crystal; space group; system; method; remark; result
CaAl2Te4; P4/nbm; (001) plane strained biaxially by -1%; GGA-PBEsol; -; "elastic strain energy 1.174 meV per atom; half-trace of the in-plane stress tensor (compression negative) -0.638 GPa"
Na2CaHfTe4; P2/m; pressure: 8 GPa; PET-MAD-S 1.6 (machine-learned potential); without LO-TO splitting; highest-frequency Γ mode without LO–TO splitting 257 cm^-1